| crystal | space group | functional | isotropic aggregate VP [km/s] | S-wave velocity of the polycrystalline material [km/s] | Debye characteristic temperature from elastic data [K] | lab value |
|---|---|---|---|---|---|---|
| cubic ordered Li2Te0.75S0.25 | Pm-3m, cubic | PBEsol | 4.309 | 2.610 | 314.5 | - |
| AlSb | F-43m | PET-OMAD-S (machine-learned potential) | 4.521 | 2.632 | 282.5 | longitudinal speed of sound = 4.91 km/s, transverse speed of sound = 2.84 km/s, Debye temperature = 295.4 K (zincblende, from elastic constants, referred to 0 K) |